Q: What does MACE-MPA-0 (machine-learned potential) give for fcc La?
A: The compression modulus is 23 GPa.
Measurements on it find a bulk modulus of 24.8 GPa (fcc).

Q: What does r²SCAN+D3(BJ) give for HfSn₂S₂Te₃Se (space group No. 1) (remark: doubtful: it relaxed to a cell whose proportions differ from the given one's by over 8%)?
A: The compression modulus is 24 GPa.

Task: estimate the DFT (PBEsol) result for Y₆TaNbO₁₄ (space group No. 5).
Answer: compression modulus 146 GPa

Q: What does PET-MAD-S 1.6 (machine-learned potential) give for KNa2YBrCl5 (space group P1)?
A: The compression modulus is 19 GPa.

Q: What does PET-MAD-S 1.6 (machine-learned potential) give for ZnGa₂Po₃Te (space group No. 8)?
A: The compression modulus is 33 GPa.

Q: What does Stillinger-Weber (force field) give for CdHg₆SeTe₂S₄ (space group No. 8)?
A: The compression modulus is 56 GPa.

Task: estimate the HSE06+D3(BJ) result for Al₅GaTe₆ (space group No. 8).
Answer: compression modulus 31 GPa

Task: estimate the SevenNet-l3i5 (machine-learned potential) result for GaNbO4 (space group I41md).
Answer: compression modulus 193 GPa

Task: estimate the MACE-MPA-0 (machine-learned potential) result for Mn₄AuC₂As (space group No. 187).
Answer: compression modulus 91 GPa

Q: What does DFT (PBEsol) give for LaPdSi (space group No. 109)?
A: The compression modulus is 103 GPa.

Q: What does SevenNet-l3i5 (machine-learned potential) give for Mg₂LaPt₂ (space group No. 139)?
A: The compression modulus is 82 GPa.

Task: estimate the DFT (PBEsol) result for KMgSbBr2Cl4 (space group C2).
Answer: compression modulus 15 GPa

Q: What does r2SCAN meta-GGA give for Ba₂LaFeO₆ (space group No. 225) (remark: not the ground state)?
A: The compression modulus is 136 GPa.

Task: estimate the DFT-LDA result for Mo₄Co₃ (space group No. 191).
Answer: compression modulus 310 GPa

Task: estimate the MACE-MPA-0 (machine-learned potential) result for WTiO₄ (space group No. 4).
Answer: compression modulus 164 GPa

Q: What does MACE-MPA-0 (machine-learned potential) give for Cu₄ZnAl (space group No. 12)?
A: The compression modulus is 124 GPa.